TiCr5 in C2/m was studied in DFT (r2SCAN), where its E_f equals 0.24 eV/atom.